Computed values

Formula, Symmetry, Theory, Result
Ir4Cu5Pd, "P2/m, no. 10", r2SCAN, mean distance from Pd to its 12 nearest neighbours 2.635 Å; mean distance from Cu to its 12 nearest neighbours 2.638 Å
V8NiPd3, "C2/m, no. 12", r2SCAN, mean distance from Pd to its 12 nearest neighbours 2.697 Å; mean distance from Ni to its 12 nearest neighbours 2.681 Å
AgPd2Pt5, "Amm2, no. 38", PBEsol, mean distance from Pd to its 12 nearest neighbours 2.776 Å
Fe4PdPt3, "C222, no. 21", r2SCAN, mean distance from Pd to its 12 nearest neighbours 2.700 Å
Fe4Pd3Pt, "C222, no. 21", r2SCAN, mean distance from Pd to its 12 nearest neighbours 2.694 Å
ZrPdPt7, "Fmm2, no. 42", r2SCAN, mean distance from Pd to its 12 nearest neighbours 2.806 Å
Pt10PdAu, "C2/m, no. 12", PBEsol, mean distance from Pd to its 12 nearest neighbours 2.773 Å; mean distance from Au to its 12 nearest neighbours 2.785 Å
Ag3Pd5Ni2, "Pm, no. 6", PBEsol, mean distance from Pd to its 12 nearest neighbours 2.749 Å; mean distance from Ag to its 12 nearest neighbours 2.743 Å
ZrPd6Pt2, Immm, r2SCAN, mean distance from Pd to its 12 nearest neighbours 2.796 Å